Simulation summary

The (331) surface of antifluorite Rb2O (space group Fm-3m) was studied in DFT-r2SCAN, where its surface energy per unit area equals 0.26 J/m2.